Computed values

When MnBe2O3 (Imm2) is calculated with DFT-r2SCAN, the total magnetic moment per atom is 0.00 μB/atom.
When NiSiSe (P2_13) is calculated with DFT-r2SCAN, the density is 5.96 g cm⁻³, the E_compound − E_competing phases is 230 meV atom⁻¹ and the energy of cohesion is 4.24 eV/atom.
When NiCaO3 (Pnma) is calculated with r2SCAN+U, the ΔEf is -1.75 eV/atom.
When In2Rh3Y (P-3m1) is calculated with DFT-r2SCAN, the cell volume per atom is 17.4 Å^3/atom.
We ran r2SCAN+U on K2Fe4O7 (P-31m) and found that its density is 4.26 g cm⁻³ and its E_compound − E_competing phases is -5 meV atom⁻¹.
When Pd2CuK2O4 (Cm) is calculated with DFT-r2SCAN, the ΔEf is -0.94 eV/atom.
We ran r2SCAN+U on V2O3F3 (P1) and found that its largest atom-resolved magnetic moment is 0.67 μ_B, its saturation magnetization is 0.00 T and its E(lowest non-FM order) − E(FM) is -5 meV per magnetic atom.
When PbBF10P (P1) is calculated with r2SCAN+rVV10, the ΔEf is -2.89 eV/atom.